Simulation summary

Fr2TeO2F4 (space group C2/m) was studied in r²SCAN, where its mean atomic volume equals 20.5 A^3/atom.
Within r²SCAN, tetragonal MoMn3Ni12 (space group P4/mmm) is found to have a mean atomic volume of 11.3 A^3/atom.
C3BiH9 (space group P-1) was studied in r2SCAN+rVV10, where its C24 equals 0.6 GPa, its C25 equals -1.1 GPa, its C26 equals -0.9 GPa, its C34 equals -0.6 GPa, its C35 equals -0.5 GPa and its C36 equals 0.9 GPa.
C10H18CuN2O8 (space group P21/c) was studied in r2SCAN+rVV10, where its formation energy equals -0.49 eV atom⁻¹.